InGaAsSb (P3m1, #156), +3% shear strain between [0001] and [1-100] / DFT-PBEsol / mean nearest-neighbour (NN) spacing 2.550 Å / minimum distance from Sb to its nearest neighbors 2.636 Å / maximum first-shell bond length around antimony 2.826 Å
ZrCl4 (P2/c) / r2SCAN+D3(BJ) (remark: doubtful) / mean nearest-neighbour (NN) spacing 2.393 Å
titanium manganese indium phosphide (Ti₃Mn₃InP) (Amm2, #38), on the lattice of Ti3Mn3InAs / DFT-PBEsol (remark: doubtful) / mean nearest-neighbour (NN) spacing 2.514 Å / ⟨d_NN⟩ (P site, 12-fold coordination) 2.735 Å
cesium mercury arsenide (CsHg₄As₃) (P4/mmm, #123), on the lattice of CsCd4As3 / DFT-PBE / mean nearest-neighbour (NN) spacing 2.925 Å / ⟨d_NN⟩ (Hg site, 4-fold coordination) 2.848 Å
lithium manganese vanadium oxide (Li₂MnV₃O₈) (R3m, #160), -1.5% uniaxial strain along [0001], other dimensions held / DFT-PBE / mean nearest-neighbour (NN) spacing 1.938 Å / minimum distance from V to its nearest neighbors 1.893 Å / maximum first-shell bond length around vanadium 2.060 Å
spinel manganese dioxide, -2.25% biaxial strain in the (001) plane, other dimensions held / DFT-PBEsol / mean nearest-neighbour (NN) spacing 1.884 Å / minimum distance from Mn to its nearest neighbors 1.884 Å / maximum first-shell bond length around manganese 1.893 Å
hafnium zirconium chromium nitride (HfZr₂CrN₄) (C2/m, #12), on the lattice of HfZr2TiN4 / DFT-r2SCAN / mean nearest-neighbour (NN) spacing 2.196 Å / ⟨d_NN⟩ (Cr site, 6-fold coordination) 2.171 Å
rock salt thallium(I) bromide, on the lattice of TlCl / DFT-PBE / mean nearest-neighbour (NN) spacing 3.255 Å / ⟨d_NN⟩ (Br site, 6-fold coordination) 3.255 Å
GeSSe (P2₁/m, #11), on the lattice of SnSSe / PBE+D3(BJ) / mean nearest-neighbour (NN) spacing 2.516 Å / ⟨d_NN⟩ (Ge site, 6-fold coordination) 2.577 Å
rubidium tin oxide (Rb₂SnO₂) (P2₁2₁2₁, #19), -1.5% biaxial strain in the (001) plane, other dimensions held / DFT-PBE / mean nearest-neighbour (NN) spacing 2.371 Å / minimum distance from Sn to its nearest neighbors 2.027 Å / maximum first-shell bond length around tin 2.112 Å
tungsten molybdenum rhenium sulfide (W₂MoReS₈) (P3m1, #156), +4.5% shear strain between [1-100] and [0001] / r2SCAN+D3(BJ) / mean nearest-neighbour (NN) spacing 2.397 Å / minimum distance from W to its nearest neighbors 2.404 Å / maximum first-shell bond length around tungsten 2.409 Å
Sn2GeSi5 (Cm), +2% uniaxial strain along [100], other dimensions held / DFT-PBEsol / mean nearest-neighbour (NN) spacing 2.450 Å / minimum distance from Si to its nearest neighbors 2.391 Å / maximum first-shell bond length around silicon 2.592 Å
NaNbO₃ (sodium niobium oxide) (Pna2₁, #33), +3% biaxial strain in the (001) plane, other dimensions held / DFT (LDA) (remark: doubtful) / mean nearest-neighbour (NN) spacing 1.979 Å / minimum distance from Nb to its nearest neighbors 1.860 Å / maximum first-shell bond length around niobium 2.117 Å
Mo4SSeTe6 (P3m1), +1.6% biaxial strain in the (0001) plane, other dimensions held / r2SCAN+rVV10 / mean nearest-neighbour (NN) spacing 2.657 Å / minimum distance from S to its nearest neighbors 2.476 Å / maximum first-shell bond length around sulfur 2.476 Å
Nb-Fe-Pt compound Nb₂FePt₃ (R3̄m, #166), on the lattice of Hf2FePt3 / DFT-PBEsol / mean nearest-neighbour (NN) spacing 2.676 Å / ⟨d_NN⟩ (Nb site, 16-fold coordination) 3.055 Å
Sr₂CuO₂I₂ (I4/mmm, #139), -2.4% uniaxial strain along [110], other dimensions held / PBE+D3(BJ) / mean nearest-neighbour (NN) spacing 2.535 Å / minimum distance from I to its nearest neighbors 3.282 Å / maximum first-shell bond length around iodine 3.409 Å
Mo₄SSe₇ (Pm, #6), +1.5% biaxial strain in the (001) plane, other dimensions held / rev-vdW-DF2 / mean nearest-neighbour (NN) spacing 2.518 Å / minimum distance from Se to its nearest neighbors 2.545 Å / maximum first-shell bond length around selenium 2.561 Å
CuGaSTe (R3m, #160), +2% uniaxial strain along [0001], other dimensions held / DFT-PBEsol / mean nearest-neighbour (NN) spacing 2.355 Å / maximum first-shell bond length around sulfur 2.320 Å
TeF₄ (tellurium tetrafluoride) (P2₁2₁2₁, #19), +1.5% shear strain between [001] and [010] / PBE+D3(BJ) / mean nearest-neighbour (NN) spacing 1.961 Å / minimum distance from Te to its nearest neighbors 1.883 Å / maximum first-shell bond length around tellurium 2.215 Å
GaS (gallium(II) sulfide), two-dimensional crystal, +1.6% uniaxial strain in its plane, at right angles to a shortest lattice vector, other dimensions held / DFT-PBE / mean nearest-neighbour (NN) spacing 2.363 Å / vertical height h between the lowest and highest atoms 4.619 Å / minimum distance from S to its nearest neighbors 2.363 Å / maximum first-shell bond length around sulfur 2.374 Å
GdPd (Cmcm), -1.5% uniaxial strain along [010], other dimensions held / DFT-PBEsol / mean nearest-neighbour (NN) spacing 2.862 Å / minimum distance from Gd to its nearest neighbors 2.864 Å / maximum first-shell bond length around gadolinium 2.974 Å
gallium aluminum antimonide (Ga₃Al₂Sb₅) (R3m, #160), +4.5% biaxial strain in the (0001) plane, other dimensions held / DFT-PBE / mean nearest-neighbour (NN) spacing 2.732 Å / minimum distance from Al to its nearest neighbors 2.730 Å / maximum first-shell bond length around aluminum 2.789 Å
magnesium tin oxide (MgSnO₂) (Cm, #8), on the lattice of MgZnO2 / DFT-PBE / mean nearest-neighbour (NN) spacing 1.990 Å / ⟨d_NN⟩ (Sn site, 4-fold coordination) 2.222 Å
Cd₂Zn₃S₄Se (R3m, #160), -3.6% biaxial strain in the (0001) plane, other dimensions held / DFT-PBEsol / mean nearest-neighbour (NN) spacing 2.339 Å / minimum distance from S to its nearest neighbors 2.270 Å / maximum first-shell bond length around sulfur 2.447 Å
C36 Laves phase TiCo₂, +2% uniaxial strain along [0001], other dimensions held / DFT-PBEsol / mean nearest-neighbour (NN) spacing 2.445 Å / minimum distance from Ti to its nearest neighbors 2.711 Å / maximum first-shell bond length around titanium 2.889 Å
strontium zirconium hafnium oxide (Sr₃Zr₂HfO₉) (P3̄m1, #164), on the lattice of Ba3Zr2HfO9 / DFT-PBE / mean nearest-neighbour (NN) spacing 2.279 Å / ⟨d_NN⟩ (Sr site, 12-fold coordination) 2.981 Å
mercury lead oxide (HgPbO₃) (R32, #155), on the lattice of HgGeO3 / DFT-r2SCAN / mean nearest-neighbour (NN) spacing 2.077 Å / ⟨d_NN⟩ (Pb site, 6-fold coordination) 2.110 Å
Cu₃CTe (Pmmm, #47), on the lattice of Cu3CSe / DFT-PBE / mean nearest-neighbour (NN) spacing 2.095 Å / ⟨d_NN⟩ (Te site, 6-fold coordination) 2.716 Å
tungsten molybdenum selenide (W₃MoSe₈) (Pmm2, #25), +1.5% biaxial strain in the (010) plane, other dimensions held / PBE+D3(BJ) / mean nearest-neighbour (NN) spacing 2.541 Å / minimum distance from Se to its nearest neighbors 2.536 Å / maximum first-shell bond length around selenium 2.544 Å
Au-Pd-Sn compound Au₃PdSn₄ (P2/m, #10), +2% uniaxial strain along [100], other dimensions held / DFT-PBE / mean nearest-neighbour (NN) spacing 2.845 Å / minimum distance from Au to its nearest neighbors 2.863 Å / maximum first-shell bond length around gold 2.992 Å
cesium gold copper bromide (CsAuCuBr₃) (Ama2, #40), on the lattice of CsAuCuI3 / DFT-PBE / mean nearest-neighbour (NN) spacing 2.659 Å / Br-site bond distance averaged over the first neighbor shell 2.790 Å
cobalt zirconium silicide (Co₂ZrSi₂) (I4/mmm, #139), +0.75% shear strain between [100] and [001] / DFT-PBEsol / mean nearest-neighbour (NN) spacing 2.346 Å / minimum distance from Si to its nearest neighbors 2.217 Å / maximum first-shell bond length around silicon 2.343 Å